Simulation summary

| formula | space group | functional | calculated E_gap [eV] |
|---|---|---|---|
| C20H17ClN2O4 | P1 | r2SCAN+D3(BJ) | 3.45 |